{"formula": "manganese aluminum germanide", "sg": "Pmmn, no. 59", "case": "↑↑↓↓ spin order", "xc": "DFT (r2SCAN)", "remark": "doubtful", "energy relative to the parallel start [meV per Mn atom]": 30.46}
{"formula": "MnReIr8", "sg": "P4/m, no. 83", "case": "up-up-down spin configuration", "xc": "WC", "remark": "doubtful", "energy relative to the parallel start [meV per Mn atom]": 13.31}
{"formula": "Ba2MnNiAs2N", "sg": "P1", "case": "spins 120° spiral", "xc": "DFT (r2SCAN)", "remark": "doubtful", "energy relative to the parallel start [meV per Mn atom]": 125.4}
{"formula": "MnCu4In", "sg": "F-43m, no. 216", "case": "↑↑↓↓ spin order", "xc": "DFT (LDA)", "remark": "doubtful", "energy relative to the parallel start [meV per Mn atom]": 48.57}
{"formula": "Ge2MnSe4", "sg": "C2/m, no. 12", "case": "120-degree spiral spin configuration", "xc": "rev-vdW-DF2", "remark": "doubtful", "energy relative to the parallel start [meV per Mn atom]": 17.18}
{"formula": "MnRh3Ga2", "sg": "P-3m1", "case": "spins up-up-down-down", "xc": "DFT (r2SCAN)", "remark": "doubtful", "energy relative to the parallel start [meV per Mn atom]": 34.33}
{"formula": "Cu2MnSbS4", "sg": "Fmm2", "case": "spins up-up-down", "xc": "DFT (r2SCAN)", "remark": "doubtful", "energy relative to the parallel start [meV per Mn atom]": 72.47}
{"formula": "Ba2PbMnO6", "sg": "P-3m1, no. 164", "case": "up-up-down spin configuration", "xc": "hybrid DFT (HSE06)", "remark": "doubtful", "energy relative to the parallel start [meV per Mn atom]": -9.875}
{"formula": "Mn2RuSn", "sg": "F-43m", "case": "spins up-down-up-down", "xc": "DFT (r2SCAN)", "remark": "doubtful", "energy relative to the parallel start [meV per Mn atom]": 10.76}
{"formula": "MnNiGe", "sg": "P6_3/mmc, no. 194", "case": "90-degree spiral spin configuration", "xc": "DFT (r2SCAN)", "remark": "doubtful", "energy relative to the parallel start [meV per Mn atom]": 24.75}
{"formula": "MnSnSe4", "sg": "P2/m, no. 10", "case": "↑↑↓↓ spin order", "xc": "hybrid DFT (HSE06)", "remark": "doubtful", "energy relative to the parallel start [meV per Mn atom]": 55.43}
{"formula": "LiMnAu2", "sg": "Fm-3m, no. 225", "case": "tetrahedral spin order", "xc": "DFT (LDA)", "remark": "doubtful", "energy relative to the parallel start [meV per Mn atom]": 13.87}
{"formula": "MnTiVSe4", "sg": "Cm, no. 8", "case": "moments alternating up-down-up-down", "xc": "DFT (r2SCAN)", "remark": "doubtful: the cells may be in different spin or electronic states, so their differences needn't come from the stated change", "energy relative to the parallel start [meV per Mn atom]": -853.6}
{"formula": "MnHgTe2", "sg": "R-3m, no. 166", "case": "tetrahedral spin order", "xc": "DFT (LDA)", "remark": "doubtful", "energy relative to the parallel start [meV per Mn atom]": 68.66}
{"formula": "MnPtCuAl", "sg": "F-43m, no. 216", "case": "↑↑↓↓ spin order", "xc": "vdW-DF2", "remark": "doubtful", "energy relative to the parallel start [meV per Mn atom]": 67.29}
{"formula": "L21 Cu2MnSn", "case": "↑↑↓↓ spin order", "xc": "TM", "remark": "doubtful", "energy relative to the parallel start [meV per Mn atom]": 77.65}
{"formula": "TaMnCo2", "sg": "P4/mmm, no. 123", "case": "120-degree spiral spin configuration", "xc": "BLYP", "remark": "doubtful: it includes the strain energy of another functional's geometry", "energy relative to the parallel start [meV per Mn atom]": 66.76}
{"formula": "YMnC2", "sg": "Cmcm, no. 63", "case": "↑↑↓↓ spin order", "xc": "HSEsol", "remark": "doubtful: it includes the strain energy of another functional's geometry", "energy relative to the parallel start [meV per Mn atom]": 142.1}
{"formula": "Mn3Pt", "sg": "Pm-3n, no. 223", "case": "up-up-down spin configuration", "xc": "DFT (LDA)", "remark": "doubtful", "energy relative to the parallel start [meV per Mn atom]": -8.069}
{"formula": "MnSe2", "sg": "P-3m1", "case": "spins 120° spiral", "xc": "DFT (LDA)", "remark": "doubtful", "energy relative to the parallel start [meV per Mn atom]": 15.58}
{"formula": "MnPd5As", "sg": "P4/mmm, no. 123", "case": "up-up-down spin configuration", "xc": "rev-vdW-DF2", "remark": "doubtful", "energy relative to the parallel start [meV per Mn atom]": 72.59}
{"formula": "MnN2Se2", "sg": "C2/m, no. 12", "case": "120-degree spiral spin configuration", "xc": "rev-vdW-DF2", "remark": "doubtful", "energy relative to the parallel start [meV per Mn atom]": 3.405}
{"formula": "MnRu2As", "sg": "P4/mmm, no. 123", "case": "up-up-down spin configuration", "xc": "hybrid DFT (HSE06)", "remark": "doubtful", "energy relative to the parallel start [meV per Mn atom]": 11.79}
{"formula": "CdMnOS", "sg": "Pmmn", "case": "spins up-down-up-down", "xc": "DFT-PBEsol", "remark": "doubtful", "energy relative to the parallel start [meV per Mn atom]": -65.06}